Computed values

When YCrF6 (space group Fm-3m) is calculated with LDA (remark: doubtful), the reciprocal of the direction-averaged inverse hole effective mass is 7.333 m_0. We ran optPBE-vdW on Hf3SeS5 (space group R3) and found that its reciprocal of the direction-averaged inverse hole effective mass is 0.800 m_0. When GaAl2AsP2 (space group Cm) is calculated with PBEsol, the reciprocal of the direction-averaged inverse hole effective mass is 0.287 m_0, the modulus of rigidity (Hill average) is 45.50 GPa, the Hill-averaged Young's modulus is 115.0 GPa, the Voigt-Reuss-Hill Poisson ratio ν_VRH is 0.264 and the Vickers hardness predicted by an empirical model is 6.871 GPa. We ran r²SCAN+rVV10 on YGaTe3 (space group Cmc2_1) and found that its reciprocal of the direction-averaged inverse hole effective mass is 0.358 m_0. We ran PBEsol on Cu2InAlTe4 (space group I-42m) and found that its reciprocal of the direction-averaged inverse hole effective mass is 0.121 m_0, its modulus of rigidity (Hill average) is 23.01 GPa, its Hill-averaged Young's modulus is 60.52 GPa, its elastic constant C11 is 73.19 GPa and its elastic constant C12 is 44.95 GPa. We ran r2SCAN on CaTlSbBr3Cl3 (space group P1) and found that its reciprocal of the direction-averaged inverse hole effective mass is 1.691 m_0, its maximum zone-centre phonon frequency ω_max of the modelled cell is 238.5 cm-1 and its E_mix (ref. CaTlSbCl6 and CaTlSbBr6, both P312) is -0.832 meV/atom. When NaCaYF6 (space group P3) is calculated with PBEsol (remark: doubtful), the reciprocal of the direction-averaged inverse hole effective mass is 4.535 m_0. When Ba3HgN2O (space group P4/mmm) is calculated with OFR2 (remark: doubtful: the gap is so narrow that the bands may be inverted), the reciprocal of the direction-averaged inverse hole effective mass is 0.502 m_0.